Calculated properties

crystal, space group, method, result
L12 NiPd3, -, DFT-PBEsol, density of states within about 0.2 eV of the Fermi energy 1.765 states/eV per atom; average electron speed at the Fermi level 2.671 10⁵ m/s; spin polarisation near the Fermi level -54.14 %; largest single-site spin moment (m_max) 0.828 μB; Hill shear modulus 76.53 GPa; E_VRH 205.6 GPa
LiAgGa2, "Fm-3m, No. 225", DFT-r2SCAN, density of states within about 0.2 eV of the Fermi energy 0.277 states/eV per atom; average electron speed at the Fermi level 12.19 10⁵ m/s